Calculated properties

B12C2Ge (space group Cm) by MACE-MPA-0 (machine-learned potential) (remark: doubtful: the cell and its end members may not have kept one structure) => energy of mixing from B4C and B4Ge in the Cm structure -32.53 meV/atom